Computed values

Calculations on a Sc<sub>Hf</sub> center in ordered Hf<sub>0.5</sub>Zr<sub>0.5</sub>O<sub>2</sub> (Pc) (polar orthorhombic phase, Hf and Zr in alternate (001) planes, charge 0, spin 1/2, about C1 symmetry, nucleus: O with 2 Hf at 2.03 to 2.22 Å and 1 Zr at 2.16 Å, 2.58 Å from the atom with the most spin) with HSE06 (remark: a lower, rearranged state exists) yield an isotropic ¹⁷O hyperfine coupling a of -14.2 MHz, an axial ¹⁷O hyperfine coupling b (A∥ = a + 2b) of -14.6 MHz, a quadrupole coupling eQVzz/h of ¹⁷O of 2.01 MHz, a field-gradient asymmetry η of 0.77, a net spin on the atom (in its Voronoi cell) of 0.083 electrons and a net s spin on the atom (in its PAW sphere) of 0.002 electrons.
With HSE06, we obtain for a Co<sub>Zr</sub> center in monoclinic ZrO<sub>2</sub> (charge +2, spin 5/2, about C1 symmetry, nucleus: O with 1 Co at 1.99 Å and 3 Zr at 2.22 to 2.67 Å, 1.99 Å from the atom with the most spin) (remark: a lower, rearranged state exists; the ground state is unsure) an isotropic ¹⁷O hyperfine coupling a of -7.31 MHz, an axial ¹⁷O hyperfine coupling b (A∥ = a + 2b) of -3.36 MHz, a quadrupole coupling eQVzz/h of ¹⁷O of -4.28 MHz, a field-gradient asymmetry η of 0.60, a net spin on the atom (in its Voronoi cell) of 0.088 electrons and a net s spin on the atom (in its PAW sphere) of 0.005 electrons.
Calculations on a Ta<sub>Hf</sub> center in o-HfO<sub>2</sub> (Pca2<sub>1</sub>) (charge 0, spin 1/2, about C1 symmetry, nucleus: O with 2 Hf at 2.04 to 2.15 Å and 1 Ta at 2.10 Å, 2.1 Å from the atom with the most spin) with DD-PBE0 on HSE06 geometries (remark: the electron may be partly the host's own) yield an isotropic ¹⁷O hyperfine coupling a of 3.33 MHz, an axial ¹⁷O hyperfine coupling b (A∥ = a + 2b) of -2.14 MHz, a quadrupole coupling eQVzz/h of ¹⁷O of 2.25 MHz and a net spin on the atom (in its Voronoi cell) of 0.025 electrons.
Calculations on F on O's site next to F on O's site in θ-Al2O3 (C2/m) (charge +1, spin 1/2, on the O site with 3 Al at a mean 1.83 Å and the O site with 3 Al at a mean 1.79 Å, about C1 symmetry, nucleus: O with 4 Al at 1.79 to 2.00 Å, 3.27 Å from the atom with the most spin) with r²SCAN on HSE06 geometries (remark: this charge is never the stable one; in a test radical the isotropic part was over 25% off the all-electron value) yield an isotropic ¹⁷O hyperfine coupling a of -49.4 MHz and an axial ¹⁷O hyperfine coupling b (A∥ = a + 2b) of -5.51 MHz.
With PBEsol on HSE06 geometries, we obtain for the P<sub>Si</sub>–P<sub>Si</sub> complex in hafnon (HfSiO<sub>4</sub>) (charge -1, spin 1/2, about C1 symmetry, nucleus: O with 1 P at 1.72 Å and 2 Hf at 2.11 to 2.12 Å, 1.72 Å from the atom with the most spin, the higher in isotropic coupling's size of 2 such) (remark: this charge is never the stable one) an isotropic ¹⁷O hyperfine coupling a of -94.4 MHz, an axial ¹⁷O hyperfine coupling b (A∥ = a + 2b) of -15.2 MHz, a quadrupole coupling eQVzz/h of ¹⁷O of -3.65 MHz and a net spin on the atom (in its Voronoi cell) of 0.107 electrons.
Calculations on the Al<sub>Ga</sub>–Mg<sub>Ga</sub> complex in monoclinic Ga<sub>2</sub>O<sub>3</sub> (charge +1, spin 1, on the Ga site with 6 O at a mean 2.00 Å and the Ga site with 6 O at a mean 2.00 Å, about C1 symmetry, nucleus: O with 2 Ga at 1.92 to 2.11 Å and 1 Mg at 2.14 Å, with the most spin) with HSE06 yield an isotropic ¹⁷O hyperfine coupling a of -26.3 MHz, an axial ¹⁷O hyperfine coupling b (A∥ = a + 2b) of -64.9 MHz, a quadrupole coupling eQVzz/h of ¹⁷O of -14.0 MHz, a field-gradient asymmetry η of 0.40, a net spin on the atom (in its Voronoi cell) of 0.880 electrons and a net s spin on the atom (in its PAW sphere) of 0.013 electrons.
Calculations on the Y<sub>Zr</sub>–H<sub>i</sub> complex in zircon-type ZrSiO<sub>4</sub> (charge -1, spin 1/2, about C1 symmetry, nucleus: O with 1 Si at 1.61 Å and 2 Zr at 2.18 to 2.20 Å, 2.2 Å from the atom with the most spin) with PBEsol on HSE06 geometries (remark: this charge is never the stable one) yield an isotropic ¹⁷O hyperfine coupling a of 5.88 MHz, an axial ¹⁷O hyperfine coupling b (A∥ = a + 2b) of -0.88 MHz and a net spin on the atom (in its Voronoi cell) of 0.033 electrons.
With DD-PBE0 on HSE06 geometries, we obtain for a Ru<sub>Ti</sub> center in tetragonal SrTiO<sub>3</sub> (I4/mcm) (charge +2, spin 1, about C1 symmetry, nucleus: O with 1 Ru at 1.88 Å, 1 Ti at 2.12 Å and 2 Sr at 2.70 to 2.73 Å, 1.88 Å from the atom with the most spin) (remark: some of the distortion may be the host's own) an isotropic ¹⁷O hyperfine coupling a of -2.83 MHz, an axial ¹⁷O hyperfine coupling b (A∥ = a + 2b) of -9.14 MHz, a quadrupole coupling eQVzz/h of ¹⁷O of -3.07 MHz and a net spin on the atom (in its Voronoi cell) of 0.094 electrons.
Calculations on Pd on Zn's site in wurtzite ZnO (P63mc) (charge +2, spin 1, about C3v symmetry, nucleus: O with 1 Pd at 2.00 Å and 3 Zn at 2.01 to 2.06 Å, 2.0 Å from the atom with the most spin, mean of 3 alike) with PBEsol on HSE06 geometries yield an isotropic ¹⁷O hyperfine coupling a of -17.5 MHz, an axial ¹⁷O hyperfine coupling b (A∥ = a + 2b) of -10.8 MHz, a quadrupole coupling eQVzz/h of ¹⁷O of -4.16 MHz and a net spin on the atom (in its Voronoi cell) of 0.267 electrons.
With PBEsol on HSE06 geometries, we obtain for the Al<sub>Ge</sub>–v<sub>O</sub> complex in quartz-type GeO<sub>2</sub> (charge 0, spin 1/2, about C1 symmetry, nucleus: O with 2 Ge at 1.74 to 1.78 Å, 1.78 Å from the atom with the most spin) an isotropic ¹⁷O hyperfine coupling a of -23.4 MHz, an axial ¹⁷O hyperfine coupling b (A∥ = a + 2b) of -22.2 MHz and a net spin on the atom (in its Voronoi cell) of 0.132 electrons.
With HSE06, we obtain for S on O's site next to a vacancy of O in alpha-quartz SiO2 (P3221) (charge -1, spin 1/2, about C1 symmetry, nucleus: O with 2 Si at 1.60 to 1.62 Å, 3.17 Å from the atom with the most spin) (remark: a lower, rearranged state exists) an isotropic ¹⁷O hyperfine coupling a of -20.1 MHz, an axial ¹⁷O hyperfine coupling b (A∥ = a + 2b) of -1.53 MHz, a quadrupole coupling eQVzz/h of ¹⁷O of -5.58 MHz, a field-gradient asymmetry η of 0.13, a net spin on the atom (in its Voronoi cell) of 0.032 electrons and a net s spin on the atom (in its PAW sphere) of 0.002 electrons.
With HSE06, we obtain for the Sc<sub>Mg</sub>–Sc<sub>Mg</sub> complex in MgO (Fm-3m) (charge 0, spin 1, about D2h symmetry, nucleus: O with 5 Mg at 2.06 to 2.13 Å and 1 Sc at 2.17 Å, 2.17 Å from the atom with the most spin, mean of 4 alike) an isotropic ¹⁷O hyperfine coupling a of -2.73 MHz, an axial ¹⁷O hyperfine coupling b (A∥ = a + 2b) of -1.49 MHz, a quadrupole coupling eQVzz/h of ¹⁷O of -0.66 MHz, a field-gradient asymmetry η of 0.65, a net spin on the atom (in its Voronoi cell) of 0.031 electrons and a net s spin on the atom (in its PAW sphere) of 0.001 electrons.